Calculated properties

Q: What does r2SCAN+rVV10//rev-vdW-DF2 give for CH3C(C)CH2 adsorbed on Al-terminated RuAl(100) (remark: the same calculation in rev-vdW-DF2 missed its lab check)?
A: The formation energy (against CH4(g) and H2(g)) is 4.64 eV.

Task: estimate the optB88-vdW//rev-vdW-DF2 result for CH$_{2}$ adsorbed on the (0001) face of ruthenium with an existing adlayer of 1.9 EtCp/nm² (1.59 nm² cell) (remark: the same calculation in rev-vdW-DF2 missed its lab check on clean surfaces).
Answer: formation energy (against CH4(g) and H2(g)) 0.60 eV

Q: What does DD-PBE0 give for nitrogen substituting for oxygen in amorphous InGaZnO$_{4}$ with a low density of 4.75 g/cm³ (at an O site originally bonded to Ga at 1.88 Å, Zn at 2.01 Å, In at 2.26 Å, In at 2.45 Å, Fermi level at the conduction band minimum, against ½N2 and ½O2) (remark: a learned potential made the glass; not checked against measurements, and a related check on crystals missed; one site in one model)?
A: The formation energy (charge +1) is 5.50 eV and the formation energy (charge -1) is 2.83 eV.

Task: estimate the RPBE//rev-vdW-DF2 result for CH3C(N)CHO adsorbed on Cu(111) (remark: the same calculation in rev-vdW-DF2 missed its lab check).
Answer: formation energy (against CH4(g), NH3(g), H2O(g) and H2(g)) 5.66 eV

Task: estimate the RPBE//rev-vdW-DF2 result for Zn(acac) adsorbed on Rh(111) (acac: acetylacetonate) (remark: the same calculation in rev-vdW-DF2 missed its lab check).
Answer: formation energy (against Zn(s), CH4(g), H2O(g) and H2(g)) 6.02 eV

Q: What does optB88-vdW//rev-vdW-DF2 give for CH₃CHC(O)CCHC adsorbed on the Mo (110) facet (remark: the same calculation in rev-vdW-DF2 missed its lab check)?
A: The formation energy (against CH4(g), H2O(g) and H2(g)) is 4.36 eV.

Q: What does rev-vdW-DF2 give for the BC adsorbate on the Al/Co-terminated CoAl(110) facet (remark: this method missed its lab check)?
A: The formation energy (against BH3(g), CH4(g) and H2(g)) is 1.22 eV.

Q: What does HISS give for F on O's site in amorphous In-Ga-Zn oxide (In:Ga:Zn = 1:3:2) (at an O site originally bonded to Ga at 1.82 Å, Ga at 1.88 Å, Zn at 1.94 Å, Fermi level at the conduction band minimum, against ½F2 and ½O2) (remark: a learned potential made the glass; not checked against measurements; one site in one model; the ion has left its site, so it's more like an interstitial near a neutral vacancy)?
A: The formation energy (charge -1) is 0.20 eV.

Q: What does RPBE//rev-vdW-DF2 give for adsorbed C2 on Ir(211) (remark: the same calculation in rev-vdW-DF2 missed its lab check)?
A: The formation energy (against CH4(g) and H2(g)) is 3.16 eV.

Task: estimate the rev-vdW-DF2 result for C$_{2}$H$_{5}$ on the silicon-terminated IrSi(011) surface, Miller index referred to axes b < a < c (remark: this method missed its lab check).
Answer: formation energy (against CH4(g) and H2(g)) 0.37 eV

Q: What does DFT-HSE06 give for the N dopant at the O site of amorphous In-Ga-O with cation ratio In:Ga = 3:1 (at an O site originally bonded to Ga at 2.01 Å, In at 2.07 Å, In at 2.08 Å, In at 2.28 Å, Fermi level at the conduction band minimum, against ½N2 and ½O2) (remark: a learned potential made the glass; not checked against measurements, and a related check on crystals missed; a single hole may be bound too weakly; one site in one model)?
A: The formation energy (charge 0) is 4.88 eV.

Q: What does DD-PBE0 give for an interstitial H2 molecule in amorphous In-Ga-Zn oxide (In:Ga:Zn = 4:1:1) (mean over sites beside voids, Fermi level at the conduction band minimum, against H2 gas) (remark: a learned potential made the glass; not checked against measurements)?
A: The formation energy (charge 0, where H2 stays whole) is 0.25 eV.

Q: What does DFT-r2SCAN give for interstitial H near the interfaces of the HfO$_{2}$/SiO$_{2}$ stack on Si(110) (2.7 Å into the amorphous SiO2 from interface 3, the second interface of SiO2 with HfO2, bonded to 1 O at charge +1, bonded to 2 Hf at charge -1, Fermi level at the VBM of Si, against H2 molecules) (remark: one site in one model; its depth differs with its charge; not checked against measurements)?
A: The formation energy (charge +1) is -0.80 eV and the formation energy (charge -1) is 0.42 eV.

Task: estimate the r2SCAN+rVV10//rev-vdW-DF2 result for adsorbed CNH$_{2}$ on Ni(111) (remark: the same calculation in rev-vdW-DF2 missed its lab check).
Answer: formation energy (against CH4(g), NH3(g) and H2(g)) 1.24 eV

Task: estimate the optB88-vdW//rev-vdW-DF2 result for the Si-terminated MoSi$_{2}$(10$\bar{1}$1) slab (hexagonal bulk structure) with CH$_{2}$C adsorbed (remark: the same calculation in rev-vdW-DF2 missed its lab check).
Answer: formation energy (against CH4(g) and H2(g)) 1.90 eV

Task: estimate the rev-vdW-DF2 result for Ta(NH$_{2}$)Br$_{3}$ adsorbed on the N-terminated (10$\bar{1}$1) surface of ε-TaN (remark: this method missed its lab check; some starts fell apart, so it may be short-lived).
Answer: formation energy (against Ta(s), HBr(g), NH3(g) and H2(g)) -7.31 eV

Q: What does r2SCAN+rVV10//rev-vdW-DF2 give for the CHCN adsorbate on the Hf/N-terminated HfN(100) facet (remark: the same calculation in rev-vdW-DF2 missed its lab check; the program warned about an electronic state)?
A: The formation energy (against CH4(g), NH3(g) and H2(g)) is 2.18 eV.

Task: estimate the HSE06 (relaxed in HSE06) result for one added water molecule (whole or as two hydroxyls) in amorphous In-Ga-Zn oxide (In:Ga:Zn = 4:2:3) (at a site beside a void where it rests at charge 0 as two hydroxyls, with O bonded to Zn at 2.02 Å, In at 2.18 Å, In at 2.43 Å, and O bonded to Zn at 2.01 Å, Zn at 2.07 Å, In at 2.42 Å, Fermi level at the conduction band minimum, against water vapour) (remark: a learned potential made the glass; not checked against measurements, and a related check on crystals missed; without dispersion; one site in one model).
Answer: formation energy (charge 0) -0.53 eV

Q: What does r2SCAN+rVV10//rev-vdW-DF2 give for AlH(CH$_{3}$)$_{2}$F* on Al-terminated Al$_{3}$Ta(110) (remark: the same calculation in rev-vdW-DF2 missed its lab check)?
A: The formation energy (against Al(s), CH4(g), HF(g) and H2(g)) is -1.88 eV.

Q: What does optB88-vdW//rev-vdW-DF2 give for atomic Si adsorbed on Si-terminated CoSi2(111) precovered with 16.1 Si per nm² (1.12 nm² cell) (remark: the same calculation in rev-vdW-DF2 missed its lab check on clean surfaces)?
A: The formation energy (against SiH4(g) and H2(g)) is 0.39 eV and the change in adsorption energy from the clean surface (positive if weaker) is 0.46 eV.

Task: estimate the RPBE//rev-vdW-DF2 result for the SiIN(C(CH$_{3}$)(NCH$_{3}$))(CH$_{3}$) adsorbate on Si-terminated NiSi$_{2}$(111) (remark: the same calculation in rev-vdW-DF2 missed its lab check).
Answer: formation energy (against CH4(g), NH3(g), SiH4(g), HI(g) and H2(g)) 4.50 eV

Q: What does HISS give for interstitial Cl in amorphous In-Zn oxide (In:Zn = 1:1) (at a site where it rests at charge -1 as a chloride ion, with Cl bonded to In at 2.59 Å, Zn at 2.73 Å, Zn at 2.74 Å, In at 2.85 Å, Fermi level at the conduction band minimum, against ½Cl2) (remark: a learned potential made the glass; not checked against measurements; one site in one model)?
A: The formation energy (charge -1) is -1.16 eV.

Task: estimate the DFT-HSE06 result for N on O's site in amorphous In-Zn oxide (In:Zn = 2:1) (mean over sites, Fermi level at the conduction band minimum, against ½N2 and ½O2) (remark: a learned potential made the glass; not checked against measurements, and a related check on crystals missed).
Answer: formation energy (charge +1) 4.83 eV and formation energy (charge -1) 4.36 eV

Task: estimate the RPBE//rev-vdW-DF2 result for SiH$_{2}$Br* on Si-terminated NbSi$_{2}$(10$\bar{1}$2) (remark: the same calculation in rev-vdW-DF2 missed its lab check; some starts fell apart, so it may be short-lived).
Answer: formation energy (against SiH4(g), HBr(g) and H2(g)) -1.06 eV

Q: What does HISS give for a near-interface hydrogen interstitial in SiO$_{2}$/4H-SiC(1$\bar{1}$00) (1.8 Å into the amorphous SiO2 from interface 1, bonded to 1 O at charge +1, bonded to 1 O at charge -1, Fermi level at the VBM of 4H-SiC, against H2 molecules) (remark: one site in one model; the H stays a proton, with its electrons on the stack's own atoms; not checked against measurements)?
A: The formation energy (charge 0) is 0.54 eV and the formation energy (charge -1) is 2.61 eV.

Q: What does r2SCAN+rVV10//rev-vdW-DF2 give for CH3C(O)CHC(CH2)O adsorbed on Co(0001) (remark: the same calculation in rev-vdW-DF2 missed its lab check)?
A: The formation energy (against CH4(g), H2O(g) and H2(g)) is 4.95 eV.

Task: estimate the RPBE//rev-vdW-DF2 result for Mo(N(CH$_{3}$)$_{2}$)3 adsorbed on Mo$_{3}$Si(110) terminated by a plane of Si atoms (remark: the same calculation in rev-vdW-DF2 missed its lab check).
Answer: formation energy (against Mo(s), CH4(g), NH3(g) and H2(g)) 7.15 eV

Task: estimate the optB88-vdW//rev-vdW-DF2 result for atomic Al adsorbed on Al-terminated Al3Ti(110) (remark: the same calculation in rev-vdW-DF2 missed its lab check).
Answer: formation energy (against Al(s)) 0.00 eV

Task: estimate the RPBE//rev-vdW-DF2 result for the Rh(C$_{2}$H$_{5}$)F$_{2}$ adsorbate on the Al/Rh-terminated RhAl(110) facet (remark: the same calculation in rev-vdW-DF2 missed its lab check).
Answer: formation energy (against Rh(s), CH4(g), HF(g) and H2(g)) 1.45 eV

Q: What does HSE06 (relaxed in HSE06) give for the N dopant at the O site of amorphous In-Ga-O with cation ratio In:Ga = 1:5 (at an O site originally bonded to Ga at 1.84 Å, Ga at 1.84 Å, Ga at 1.92 Å, Fermi level at the conduction band minimum, against ½N2 and ½O2) (remark: a learned potential made the glass; not checked against measurements, and a related check on crystals missed; one site in one model; includes a lasting rearrangement of the glass)?
A: The formation energy (charge +1) is 5.21 eV.

Q: What does optB88-vdW//rev-vdW-DF2 give for HfCp adsorbed on Si-terminated HfSi(210) (axes b < c < a) (remark: the same calculation in rev-vdW-DF2 missed its lab check)?
A: The formation energy (against Hf(s), CH4(g) and H2(g)) is 4.39 eV.

Task: estimate the HSE06 (relaxed in HSE06) result for an interstitial N2 molecule in amorphous In-Ga oxide (In:Ga = 2:1) (mean over sites beside voids, Fermi level at the conduction band minimum, against N2 gas) (remark: a learned potential made the glass; not checked against measurements; without dispersion).
Answer: formation energy (charge 0) 1.87 eV